Calculated properties

optB88-vdW predicts that Ag1 Al2 Mn1 (No. 123) has a density of states within about 0.4 eV of the Fermi level of 0.484 states/eV per atom, a spin polarisation near the Fermi level of -13.31 % and a largest spin moment on one atom of 2.275 μB.

PBEsol gives an As-for-Mo substitution (AsMo) (site 1 of 2) in molybdenum mononitride (No. 159) (1/24 substitution) a density of states within about 0.4 eV of the Fermi level of 0.420 states/eV per atom.

PBEsol predicts that a neutral vacant Sc site (VSc) in Pd5 S1 Sc1 (No. 123) (28 atoms/cell) has a density of states within about 0.4 eV of the Fermi level of 0.414 states/eV per atom.

r²SCAN+rVV10 gives a Sn-for-Ta substitution (SnTa) in 1T-tantalum disulfide (No. 164) (1/18 substitution) (remark: doubtful: the cells may differ in a second way, such as a distortion that only some of them made, so their differences needn't come from the stated change) a density of states within about 0.4 eV of the Fermi level of 0.421 states/eV per atom.

vdW-DF-cx predicts that Ta2Nb2Mn (I4/mmm) has a density of states within about 0.4 eV of the Fermi level of 0.896 states/eV per atom.

r²SCAN gives a neutral P-on-As antisite defect (PAs) in As1 B1 In1 P1 (No. 25) (32 atoms/cell) a density of states within about 0.4 eV of the Fermi level of 0.054 states/eV per atom.

r²SCAN gives Mo9 W2 (No. 12) a density of states within about 0.4 eV of the Fermi level of 0.571 states/eV per atom.

HSE06 predicts that a neutral vacant Mg site (VMg) (site 2 of 2) in Hf2 Mg3 N6 Ta1 (No. 12) (36 atoms/cell) has a density of states within about 0.4 eV of the Fermi level of 0.080 states/eV per atom.

r²SCAN+rVV10 gives B5 Fe12 Si1 (No. 71) a density of states within about 0.4 eV of the Fermi level of 0.575 states/eV per atom, a spin polarisation near the Fermi level of -38.04 % and a largest spin moment on one atom of 2.625 μB.

r²SCAN predicts that As substituting for Ge (site 2 of 3) in YMn6Ge6 (P6/mmm) (5.56% As) has a density of states within about 0.4 eV of the Fermi level of 0.434 states/eV per atom, a spin polarisation near the Fermi level of -10.04 %, a net spin moment of the cell of 39.35 μB and a largest spin moment on one atom of 2.541 μB.

PBEsol gives Au7 Ga2 In2 (No. 12) a density of states within about 0.4 eV of the Fermi level of 0.284 states/eV per atom, a shear modulus (Hill average) of 19.48 GPa, a Young's modulus (Hill average) of 54.96 GPa, a Poisson's ratio (Hill average) of 0.411, a longitudinal speed of sound in a polycrystal of 3.072 km/s and a transverse speed of sound in a polycrystal of 1.197 km/s.

PBEsol gives a neutral vacant La site (VLa) in Cu4 La1 Rh2 (No. 139) (28 atoms/cell) a density of states within about 0.4 eV of the Fermi level of 0.780 states/eV per atom.

HSE06 gives Ag2 Ga1 In1 Sr1 (No. 44) a density of states within about 0.4 eV of the Fermi level of 0.377 states/eV per atom.

r²SCAN-L predicts that the neutral N interstitial (N_i) in Mo1 W8 (No. 139) (27 atoms/cell) has a density of states within about 0.4 eV of the Fermi level of 0.548 states/eV per atom.

PBEsol predicts that Mn1 Pb1 Sn1 Zr6 (No. 174) has a density of states within about 0.4 eV of the Fermi level of 1.033 states/eV per atom, a shear modulus (Hill average) of 40.63 GPa, a Young's modulus (Hill average) of 108.6 GPa, a highest zone-centre vibration of the computed cell of 207.4 cm⁻¹, an energy of mixing from Zr6MnSn2 and Zr6MnPb2 in the P-62m structure of -0.242 meV/atom and a Poisson's ratio (Hill average) of 0.337.

PBEsol gives Pt substituting for Au in Ta2AuAl (Immm) (1 in 9) (remark: doubtful: it relaxed to a cell whose proportions differ from the given one's by over 8%) a density of states within about 0.4 eV of the Fermi level of 0.611 states/eV per atom.